Calculated properties

Ca2Pd3In [R-3m] | r2SCAN | imaginary dielectric function ε$_2$ (interband only) at 0.5 eV 23 | imaginary dielectric function ε$_2$ (interband only) at 0.75 eV 50 | imaginary dielectric function ε$_2$ (interband only) at 1 eV 47 | imaginary dielectric function ε$_2$ (interband only) at 1.25 eV 36 | imaginary dielectric function ε$_2$ (interband only) at 1.5 eV 26 | imaginary dielectric function ε$_2$ (interband only) at 2 eV 11
Y$_6$Pd$_5$Ga intermetallic [Cmmm, No. 65] | r2SCAN | imaginary dielectric function ε$_2$ (interband only) at 3 eV 6.2 | imaginary dielectric function ε$_2$ (interband only) at 5 eV 11
silver nickel telluride AgNiTe$_4$ [P2/m, No. 10] | r2SCAN+rVV10 | imaginary dielectric function ε$_2$ (interband only) at 0.5 eV 94 | imaginary dielectric function ε$_2$ (interband only) at 0.75 eV 74 | imaginary dielectric function ε$_2$ (interband only) at 1 eV 45 | imaginary dielectric function ε$_2$ (interband only) at 1.25 eV 35 | imaginary dielectric function ε$_2$ (interband only) at 1.5 eV 35 | imaginary dielectric function ε$_2$ (interband only) at 2 eV 19
ZrTiAsP [P63mc] | r2SCAN | imaginary dielectric function ε$_2$ (interband only) at 3 eV 15 | imaginary dielectric function ε$_2$ (interband only) at 5 eV 8.8